DFT results

According to HSE06 on r²SCAN geometries, an H atom (neighbours Ga at 1.57 Å (which has 4 O); nearest O at 2.39 and 2.56 Å) at interstitial H (charge -1; as H on metal; nearest metals Ga at 1.6 Å, In at 2.5 Å, In at 2.8 Å, In at 3.1 Å and Ga at 3.2 Å) in InGaZnO4 in the amorphous state (remark: such values missed their lab check, which had only other elements; a learned potential made the glass; usually not the lowest form at this charge) has a quadrupolar coupling C_Q(²H) of 0.071 MHz and a ηQ of 0.02.